PET-OMAD-S (machine-learned potential) predicts that the Ca-Mg-Bi compound CaMg₂Bi₂ (space group P3̄m1) (P = 1 GPa) has an elastic constant C44 of 28.96 GPa, a Poisson's ratio (Hill average) of 0.238, a longitudinal speed of sound in a polycrystal of 3.574 km/s, a transverse speed of sound in a polycrystal of 2.096 km/s and an elastic Debye temperature of 226.0 K. PET-OMAD-S (machine-learned potential) gives VGeSi (space group I4mm) an elastic constant C44 of 154.9 GPa, a Poisson's ratio (Hill average) of 0.208, a longitudinal speed of sound in a polycrystal of 7.035 km/s, a transverse speed of sound in a polycrystal of 4.273 km/s and an elastic Debye temperature of 592.5 K. PET-OMAD-S (machine-learned potential) gives the Ir-Cu-Al compound Ir₂CuAl (space group P4/mmm) an elastic constant C44 of 141.1 GPa, a Poisson's ratio (Hill average) of 0.311, a longitudinal speed of sound in a polycrystal of 4.901 km/s, a transverse speed of sound in a polycrystal of 2.566 km/s and an elastic Debye temperature of 363.6 K. PET-OMat-S (machine-learned potential) gives the Hf-Zn compound HfZn₃ (space group Fm3̄m) an elastic constant C44 of 32.60 GPa, a Poisson's ratio (Hill average) of 0.400, a longitudinal speed of sound in a polycrystal of 3.581 km/s, a transverse speed of sound in a polycrystal of 1.463 km/s and an elastic Debye temperature of 194.4 K. PBEsol gives ordered Si₀.₅Ge₀.₅ (space group P3̄m1) (uniaxial strain ε = +2.4% along [0001]) an elastic constant C44 of 41.85 GPa, an energy relative to the unstrained cell of 6.602 meV/atom, a uniaxial stress, positive in tension of 4.172 GPa, a Poisson's ratio (Hill average) of 0.215, a longitudinal speed of sound in a polycrystal of 6.106 km/s and a transverse speed of sound in a polycrystal of 3.678 km/s. rev-vdW-DF2 predicts that Pd3Lu (space group Pm-3m) has an elastic constant C44 of 84.78 GPa, a Poisson's ratio (Hill average) of 0.310, a longitudinal speed of sound in a polycrystal of 4.414 km/s, a transverse speed of sound in a polycrystal of 2.318 km/s and an elastic Debye temperature of 302.2 K. PBEsol predicts that fcc La (space group Fm3̄m) has an elastic constant C44 of 22.30 GPa and a longitudinal speed of sound in a polycrystal of 2.711 km/s. When La (Fm-3m) is measured, the C44 is 18 GPa (fcc). When La (P63/mmc) is measured, the longitudinal speed of sound is 2.8 km/s. PBEsol predicts that MgAg2In (space group Fm-3m) has an elastic constant C44 of 56.44 GPa and a Poisson's ratio (Hill average) of 0.365. PET-OMAD-S (machine-learned potential) gives SrGaSiH (space group P3m1) an elastic constant C44 of 40.98 GPa, a highest zone-centre vibration of the computed cell of 1092 cm⁻¹, a Poisson's ratio (Hill average) of 0.203, a longitudinal speed of sound in a polycrystal of 4.915 km/s, a transverse speed of sound in a polycrystal of 2.999 km/s and an elastic Debye temperature of 376.0 K. GFN1-xTB (tight binding) gives InB₃P₄ (space group I4̄2m) an elastic constant C44 of 75.12 GPa, a Poisson's ratio (Hill average) of 0.278, a Vickers hardness (empirical estimate) of 9.435 GPa, a longitudinal speed of sound in a polycrystal of 7.408 km/s, a transverse speed of sound in a polycrystal of 4.105 km/s and an elastic Debye temperature of 549.9 K. PET-OMAD-S (machine-learned potential) predicts that WMoC (tungsten molybdenum carbide) (space group I4̄m2) has an elastic constant C44 of 111.1 GPa, a Poisson's ratio (Hill average) of 0.294, a longitudinal speed of sound in a polycrystal of 5.956 km/s, a transverse speed of sound in a polycrystal of 3.218 km/s and an elastic Debye temperature of 463.9 K. PET-OMAD-S (machine-learned potential) predicts that the Ca-Bi compound Ca₃Bi₂ (space group P3̄m1) has an elastic constant C44 of 20.89 GPa, a Poisson's ratio (Hill average) of 0.317, a longitudinal speed of sound in a polycrystal of 3.059 km/s, a transverse speed of sound in a polycrystal of 1.585 km/s and an elastic Debye temperature of 163.4 K. PBEsol gives ScAu2Al (space group Fm-3m) an elastic constant C44 of 37.24 GPa, a Poisson's ratio (Hill average) of 0.408, a longitudinal speed of sound in a polycrystal of 3.844 km/s, a transverse speed of sound in a polycrystal of 1.513 km/s and an elastic Debye temperature of 197.6 K. PET-OMat-S (machine-learned potential) predicts that ZrTaNb2N4 (space group P4mm) has an elastic constant C44 of 50.99 GPa, a Poisson's ratio (Hill average) of 0.336, a longitudinal speed of sound in a polycrystal of 6.651 km/s, a transverse speed of sound in a polycrystal of 3.308 km/s and an elastic Debye temperature of 493.3 K. PET-OMAD-S (machine-learned potential) gives LiSbTe₂ (space group R3̄m) an elastic constant C44 of 26.20 GPa, a Poisson's ratio (Hill average) of 0.208, a longitudinal speed of sound in a polycrystal of 3.202 km/s, a transverse speed of sound in a polycrystal of 1.945 km/s and an elastic Debye temperature of 212.5 K. PBEsol predicts that full-Heusler LuNi₂Sn has an elastic constant C44 of 53.17 GPa, a Poisson's ratio (Hill average) of 0.343, a longitudinal speed of sound in a polycrystal of 4.262 km/s, a transverse speed of sound in a polycrystal of 2.084 km/s and an elastic Debye temperature of 278.2 K. PET-OMAD-S (machine-learned potential) predicts that ordered ZnSe₀.₅Te₀.₅ (space group P4̄m2) has an elastic constant C44 of 33.28 GPa, a Poisson's ratio (Hill average) of 0.301, a longitudinal speed of sound in a polycrystal of 3.995 km/s, a transverse speed of sound in a polycrystal of 2.132 km/s and an elastic Debye temperature of 242.1 K. PET-OMAD-S (machine-learned potential) predicts that BeCdZnTe₃ (beryllium cadmium zinc telluride) (space group P3m1) has an elastic constant C44 of 17.42 GPa, a Poisson's ratio (Hill average) of 0.311, a longitudinal speed of sound in a polycrystal of 3.627 km/s, a transverse speed of sound in a polycrystal of 1.900 km/s and an elastic Debye temperature of 208.4 K. MACE-MPA-0+D3(BJ) (machine-learned potential) predicts that rhombohedral NaN₃ has an elastic constant C44 of 15.07 GPa, a Poisson's ratio (Hill average) of 0.300, a longitudinal speed of sound in a polycrystal of 5.581 km/s, a transverse speed of sound in a polycrystal of 2.984 km/s and an elastic Debye temperature of 398.7 K. PBEsol gives BN (space group F4̄3m) (P = 4 GPa) an elastic constant C44 of 467.3 GPa, a Poisson's ratio (Hill average) of 0.129, a longitudinal speed of sound in a polycrystal of 16.17 km/s, a transverse speed of sound in a polycrystal of 10.56 km/s and an elastic Debye temperature of 1916 K. When BN (cubic, F-43m) at ambient pressure is measured, the C44 is 480 GPa, the Poisson's ratio is 0.15 and the longitudinal speed of sound is 16365 m/s (polycrystal, sintered single-phase compact). When BN (zinc blende, F-43m) at ambient pressure is measured, the transverse speed of sound is 11200 m/s (orientational average, inelastic X-ray scattering). When BN (zincblende, F-43m) at ambient pressure is measured, the Debye temperature is 1700 K (derived from infrared spectrum, infrared spectroscopy). PET-OMAD-S (machine-learned potential) predicts that Mg3TiB8 (space group P6/mmm) has an elastic constant C44 of 110.0 GPa, a highest zone-centre vibration of the computed cell of 808.7 cm⁻¹, an energy of mixing from MgB2 and TiB2 in the P6/mmm structure of 48.96 meV/atom, a Poisson's ratio (Hill average) of 0.165, a longitudinal speed of sound in a polycrystal of 10.94 km/s and a transverse speed of sound in a polycrystal of 6.931 km/s. PET-MAD-S 1.6 (machine-learned potential) gives Ta2WCN2 (space group P-6m2) an elastic constant C44 of 164.6 GPa, a Poisson's ratio (Hill average) of 0.231, a longitudinal speed of sound in a polycrystal of 5.893 km/s, a transverse speed of sound in a polycrystal of 3.486 km/s and an elastic Debye temperature of 519.7 K. MACE-MPA-0 (machine-learned potential) gives ordered Hf₀.₅Zr₀.₅VN₂ (space group P4/mmm) an elastic constant C44 of 82.18 GPa, a Poisson's ratio (Hill average) of 0.309, a longitudinal speed of sound in a polycrystal of 6.664 km/s, a transverse speed of sound in a polycrystal of 3.502 km/s and an elastic Debye temperature of 530.4 K. PET-OMat-S+D3(BJ) (machine-learned potential) gives YScN2 (space group P-4m2) (on the lattice of YGaN2) an elastic constant C44 of 47.31 GPa, a Poisson's ratio (Hill average) of 0.444, a longitudinal speed of sound in a polycrystal of 6.492 km/s, a transverse speed of sound in a polycrystal of 2.058 km/s and an elastic Debye temperature of 285.4 K.